Simulation summary

Q: What does PBEsol + transition-state theory with r²SCAN vibrations give for Re2Al [I4/mmm, #139] (0.2 at.% excess Re) (remark: the same calculation in r2SCAN missed its lab check on diffusion in compounds; a lower path may exist)?
A: The Arrhenius activation energy at 300 °C of the net-transport (not tracer) diffusivity of Al (along c) is 6.42 eV, the log10 of the net-transport (not tracer) diffusivity of Al in cm²/s at 100 °C (along c) is -87.5, the log10 of the net-transport (not tracer) diffusivity of Al in cm²/s at 300 °C (along c) is -57.2 and the log10 of the net-transport (not tracer) diffusivity of Al in cm²/s at 400 °C (along c) is -48.8.